{"compound": "Zr4Sb2AsP", "space_group": "P-3m1", "method": "r2SCAN meta-GGA", "quadrupole coupling size (As) [MHz]": 12.3, "highest NQR line (As) [MHz]": 6.16, "field gradient Vzz (P) [×10²¹ V/m²]": 0.50, "field gradient's asymmetry (P)": 0.00}
{"compound": "C8H13ClN2O4Pd", "space_group": "#11", "method": "r2SCAN+rVV10", "quadrupole coupling size (Cl) [MHz]": 0.422, "highest NQR line (Cl) [MHz]": 0.212}
{"compound": "BaSrAg10", "space_group": "Pmmm", "method": "r2SCAN meta-GGA", "quadrupole coupling size (Sr) [MHz]": 35.4, "highest NQR line (Sr) [MHz]": 5.90}
{"compound": "LaIrIn", "space_group": "#12", "method": "r2SCAN meta-GGA", "quadrupole coupling size (In) [MHz]": 230, "highest NQR line (In) [MHz]": 35.8}
{"compound": "NbVCSe2", "space_group": "#156", "method": "r2SCAN+rVV10", "quadrupole coupling size (V) [MHz]": 2.21, "highest NQR line (V) [MHz]": 0.473, "field gradient Vzz (C) [×10²¹ V/m²]": 0.35, "field gradient's asymmetry (C)": 0.00}
{"compound": "CuInTiTe3", "space_group": "Cmcm", "method": "r2SCAN+rVV10", "quadrupole coupling size (In) [MHz]": 14.7, "highest NQR line (In) [MHz]": 2.46, "field gradient Vzz (Ti) [×10²¹ V/m²]": -2.32, "field gradient's asymmetry (Ti)": 0.58, "quadrupole coupling size (Ti) [MHz]": 13.9, "highest NQR line (Ti) [MHz]": 2.87}
{"compound": "RbLiZn2O3", "space_group": "#136", "method": "r2SCAN meta-GGA", "quadrupole coupling size (Li) [MHz]": 0.156, "highest NQR line (Li) [MHz]": 0.082, "field gradient Vzz (Zn) [×10²¹ V/m²]": 4.79, "field gradient's asymmetry (Zn)": 0.52, "quadrupole coupling size (Zn) [MHz]": 14.1, "highest NQR line (Zn) [MHz]": 4.05}
{"compound": "ScNiPdAu", "space_group": "#119", "method": "r2SCAN meta-GGA", "quadrupole coupling size (Ni) [MHz]": 16.6, "highest NQR line (Ni) [MHz]": 8.31, "field gradient Vzz (Pd) [×10²¹ V/m²]": 6.70, "field gradient's asymmetry (Pd)": 0.00, "quadrupole coupling size (Pd) [MHz]": 107, "highest NQR line (Pd) [MHz]": 32.1}
{"compound": "BaSr2Ca10", "space_group": "#69", "method": "r2SCAN meta-GGA", "quadrupole coupling size (Sr) [MHz]": 20.3, "highest NQR line (Sr) [MHz]": 3.27}
{"compound": "ZnAlAsS", "space_group": "#160", "method": "r2SCAN meta-GGA", "quadrupole coupling size (Al) [MHz]": 4.92, "highest NQR line (Al) [MHz]": 1.48, "field gradient Vzz (As) [×10²¹ V/m²]": 2.21, "field gradient's asymmetry (As)": 0.00, "quadrupole coupling size (As) [MHz]": 16.6, "highest NQR line (As) [MHz]": 8.30}
{"compound": "NbCu2", "space_group": "#191", "method": "r2SCAN meta-GGA", "quadrupole coupling size (Cu) [MHz]": 12.7, "highest NQR line (Cu) [MHz]": 6.35}
{"compound": "CsKTe5", "space_group": "#8", "method": "r2SCAN+rVV10", "quadrupole coupling size (K) [MHz]": 1.05, "highest NQR line (K) [MHz]": 0.527}